Calculated properties

With PBE+U linear response, mean field, we obtain for cubic CoO (Fm-3m) (transition: Néel) a mean-field Néel temperature T_N from linear-response theory of 305 K.
With PBE, we obtain for BaSrFe<sub>4</sub>O<sub>8</sub> (P-31m) a maximum local magnetic moment of 3.16 μ_B, a saturation magnetization of 0.00 T and an energy advantage of parallel spin alignment over the best alternative arrangement of -662 meV per magnetic atom.
With r²SCAN+rVV10, we obtain for Sb<sub>2</sub>TeI (R-3m) an E<sub>f</sub> of -0.17 eV atom⁻¹.
Calculations on BaCdTiS<sub>4</sub> (I-4) with PBE yield a net magnetization of 0.00 μB/atom.
Calculations on MnRuRhSb (F-43m) with r2SCAN yield a maximum local magnetic moment of 3.92 μ_B, a saturation magnetization of 0.96 T, an absolute value of the spin polarization at E<sub>F</sub> of 94 % and an energy advantage of parallel spin alignment over the best alternative arrangement of 57 meV per magnetic atom.
With r²SCAN+rVV10, we obtain for Cd<sub>2</sub>AsP<sub>3</sub> (Pc) a D<sub>calc</sub> of 4.53 g/cm3, a formation energy with respect to competing phases of 19 meV/atom and a cohesive energy (E<sub>coh</sub>) of 2.87 eV atom⁻¹.
Calculations on Ce<sub>2</sub>Sb (I4/mmm) with r2SCAN yield a D<sub>calc</sub> of 7.19 g/cm3.
With HSE06, we obtain for SnBrF<sub>3</sub> (P4/mbm) a calculated direct band gap of 2.41 eV.
With r2SCAN, we obtain for W3Re2B2 (C2/c) (no spin) a bulk modulus B<sub>0</sub> of 345 GPa.
With r2SCAN, we obtain for Be<sub>2</sub>GaAlO<sub>5</sub> (C2) a net magnetization of 0.00 μB/atom.
With r²SCAN+U, we obtain for lithium cobalt arsenate (LiCoAsO4) (Imma) (element: Li) an energy above hull after full Li removal of 112 meV/atom.
Calculations on half-Heusler MgCuSn with r2SCAN yield a D<sub>calc</sub> of 5.82 g/cm3, a formation energy with respect to competing phases of -33 meV/atom, a cohesive energy (E<sub>coh</sub>) of 3.14 eV atom⁻¹ and a density of states at the Fermi level of 0.33 per eV per atom.
Calculations on Cs<sub>2</sub>NaTaS<sub>4</sub> (Fddd) with HSE06 yield a net magnetization of 0.00 μB/atom.
Calculations on Bi<sub>3</sub>O<sub>4</sub>I (C2/c) with r²SCAN+D4 yield a D<sub>calc</sub> of 8.17 g/cm3 and a formation energy with respect to competing phases of 15 meV/atom.
Calculations on K<sub>4</sub>CrAgAs<sub>2</sub> (Pmma) with r²SCAN+rVV10 yield a maximum local magnetic moment of 3.74 μ_B, a saturation magnetization of 0.00 T and an energy advantage of parallel spin alignment over the best alternative arrangement of -126 meV per magnetic atom.
With PBEsol, we obtain for Ti<sub>5</sub>Be<sub>2</sub>B<sub>4</sub> (Immm) a cell volume per atom of 10.7 Å³/atom.
With PBE, we obtain for orthorhombic LaGaO3 (Pnma) an E<sub>f</sub> of -2.65 eV atom⁻¹.
With HSE06, we obtain for LiBeBN2 (P2/m) a calculated direct band gap of 4.68 eV.
With PBE, we obtain for LaO (R-3m) a D<sub>calc</sub> of 5.16 g/cm3, a formation energy with respect to competing phases of 130 meV/atom, a cohesive energy (E<sub>coh</sub>) of 6.40 eV atom⁻¹ and a density of states at the Fermi level of 0.74 per eV per atom.
Calculations on K<sub>2</sub>NiMn<sub>2</sub>S<sub>4</sub> (C222) with r2SCAN yield a cell volume per atom of 22.6 Å³/atom.
Calculations on MgTiN<sub>2</sub> (Fd-3m) with r2SCAN yield a net magnetization of 0.00 μB/atom.
With r²SCAN+U, we obtain for AgCd<sub>2</sub>Ti<sub>2</sub>F<sub>14</sub> (P2<sub>1</sub>) a cell volume per atom of 14.0 Å³/atom.
Calculations on Na<sub>2</sub>ThSnSe<sub>4</sub> (P2/m) with r²SCAN+rVV10 yield a cell volume per atom of 27.0 Å³/atom.
With PBE, we obtain for SiB<sub>4</sub>N<sub>5</sub> (C2) an E<sub>f</sub> of -1.12 eV atom⁻¹.